[DFT-PBEsol] tetragonal RuCuAl₄ [#123]: volume per atom = 16.3 Å3/atom
[DFT (LDA)] WSnTe3Se [C2/m] (remark: doubtful: it includes the strain energy of another functional's geometry): formation enthalpy = -0.03 eV/atom
[DFT (LDA)] Heusler LiPd₂Ga [#225] (remark: doubtful: it includes the strain energy of another functional's geometry): formation enthalpy = -0.71 eV/atom
[rVV10] 2H-WTe₂: volume per atom = 26.8 Å3/atom